Calculated properties

crystal	space group	theory	remark	result
Ga₃La₂Mg₆	No. 189	r²SCAN	-	C11 77.8 GPa; C12 36.5 GPa; C13 28.5 GPa; C33 92.3 GPa; C44 25.7 GPa
Pb2SiS4	P21/c	r²SCAN	-	C46 2.3 GPa
B₂Cu₂O₆Zn	No. 14	r²SCAN	-	C46 32.0 GPa
Au₂Ba₂Bi	No. 71	r2SCAN+rVV10	-	C44 12.1 GPa; C55 27.7 GPa; C66 19.7 GPa
AlCa₆Mg	No. 139	r²SCAN	-	C11 41.8 GPa; C12 7.6 GPa; C13 19.5 GPa; C33 30.1 GPa; C44 22.4 GPa; C66 17.2 GPa
GaInMgZr	No. 47	r²SCAN	-	C44 61.1 GPa; C55 61.1 GPa; C66 57.9 GPa
SrCu4Zn4	I4/m	r²SCAN	elastically unstable	C11 91.9 GPa; C12 94.6 GPa; C13 48.5 GPa; C33 178 GPa; C44 17.6 GPa; C66 57.9 GPa
FeTh2Se5	C2/c	r²SCAN	-	C46 0.0 GPa